Simulation summary

PBEsol gives Ca2CoZnO2Se2 [P3m1] (remark: not the ground state; without LO-TO splitting) an ω_max(Γ) of 612 cm⁻¹.